Simulation summary

r²SCAN+rVV10 run on Ba-substituted perovskite SrTiO3 (1 Ba on Sr sites per 4 formula units), epitaxial (001) film, misfit strain 0%, Pm symmetry (remark: not checked against measurements; for one orientation of the dopants) finished: average Ba–ligand bond length = 2.796 Å, length of the shortest bond to any barium atom = 2.738 Å, ECN of Ba = 12.0, maximum displacement of barium atoms from their ideal sites = 0.05 Å, average Sr–ligand bond length = 2.763 Å, length of the shortest bond to any strontium atom = 2.690 Å
r²SCAN+rVV10 run on defective BaTiO3 in the perovskite structure with 1 Ba vacancy and 2 Ti-site Nb per 8 f.u., lowest-energy configuration found, relaxed to zero stress, space group Cm (remark: not checked against measurements) finished: average Ba–ligand bond length = 2.826 Å, length of the shortest bond to any barium atom = 2.726 Å, ECN of Ba = 11.9, maximum displacement of barium atoms from their ideal sites = 0.11 Å, average Nb–ligand bond length = 1.983 Å, length of the shortest bond to any niobium atom = 1.892 Å
r²SCAN+rVV10 run on Sn-substituted perovskite BaTiO3 (1 Sn on Ti sites per 8 formula units), R3m symmetry, under stress-free conditions (remark: not checked against measurements) finished: average Ba–ligand bond length = 2.841 Å, length of the shortest bond to any barium atom = 2.768 Å, ECN of Ba = 11.9, maximum displacement of barium atoms from their ideal sites = 0.10 Å, average Ti–ligand bond length = 1.949 Å, length of the shortest bond to any titanium atom = 1.866 Å
r²SCAN+rVV10 run on Ruddlesden-Popper form of Ba2SnO4, I4/mmm symmetry, under stress-free conditions (remark: not checked against measurements) finished: average Ba–ligand bond length = 2.839 Å, length of the shortest bond to any barium atom = 2.627 Å, ECN of Ba = 8.7, maximum displacement of barium atoms from their ideal sites = 0.05 Å, average Sn–ligand bond length = 2.070 Å, length of the shortest bond to any tin atom = 2.067 Å
r²SCAN+rVV10 run on perovskite BaTiO3 with 1 Zr for Ti in 8 formula units, stress-free, space group R3m (remark: not checked against measurements) finished: average Ba–ligand bond length = 2.848 Å, length of the shortest bond to any barium atom = 2.764 Å, ECN of Ba = 11.9, maximum displacement of barium atoms from their ideal sites = 0.12 Å, average Ti–ligand bond length = 1.944 Å, length of the shortest bond to any titanium atom = 1.858 Å